{"formula": "Ir(CH3C(O)CC(CH3)O)(C2H4)2 on Ir(211)", "xc": "optB88-vdW//rev-vdW-DF2", "remark": "the same calculation in rev-vdW-DF2 missed its lab check", "formation energy referenced to solid Ir and gas-phase CH4, H2O and H2 [eV]": 6.37}